DFT results

We ran Stillinger-Weber (force field) on Zn3STe2 [Cc] and found that its shear modulus (Hill average) is 32.00 GPa, its Young's modulus (Hill average) is 85.26 GPa, its highest zone-centre vibration of the computed cell is 426.5 cm⁻¹, its Poisson's ratio (Hill average) is 0.332, its longitudinal speed of sound in a polycrystal is 4.916 km/s and its transverse speed of sound in a polycrystal is 2.466 km/s.